Simulation summary

AmBa₂Cu₂NbO₈ [P4/mmm]; r²SCAN+U; energy above hull 23 meV/atom; density 7.68 g/cm³; formation energy with spin-orbit coupling -2.608 eV/atom